Computed values

Crystal; Symmetry; Case; Functional; Result
VW2Si6; C2/m; -; DFT (PBEsol); bulk elastic modulus 217 GPa
tetragonal CaS; I4/mmm; neutral interstitial H, -1.5% biaxial strain in the (001) plane, 32-atom supercell; DFT (LDA); "net μ_spin per cell 1 μ_B; largest atomic spin magnetic moment 0.263 μ_B"
rhombohedral Si2CGe; R3m; -; DFT (PBE); formation enthalpy 0.4 eV per atom
cubic Cr4CdMgSe8; F-43m; -; DFT (PBEsol); "longitudinal acoustic velocity (polycrystalline average) 4.472 km s⁻¹; polycrystalline transverse sound velocity 2.156 km s⁻¹; θD from the mean sound velocity 259.4 K; harmonic average of the effective mass of holes over crystal directions 1.564 m0"
monoclinic HfO2; P21/c; (001) surface, 10.3 Å film; HSE06@PBE; ionisation energy 8.3 eV
monoclinic AlSe; C2/m; 2D slab, 2L; PBEsol+D3(BJ); average electron effective mass 0.36 m0
cubic WTi3; Fm-3m; -; MACE-MPA-0 (machine-learned potential); average volume per atom 16 Å^3/atom
hexagonal ZrN; P6_3/mmc; neutral N-site vacancy, Zr-rich chemical potentials, 36 atoms per supercell, biaxial ε∥ = +0.8% in (0001); PET-OMAD-S (machine-learned potential); defect formation energy -0.7 eV